Q: What does r2SCAN+U give for the (11-1) surface of LiCoF4 (P21/c) (ending in F over LiCoF2, from the bulk band edges)?
A: The electron affinity (EA) is 6.98 eV.